* (010)-oriented Rb2AgTaS4 surface in Fddd, 10.1-Å-thick slab: r2SCAN ionization energy 5.03 eV
* ScSbO4 in P21/c, (001) surface, 13.2 Å film: SCAN+rVV10 electron affinity 4.53 eV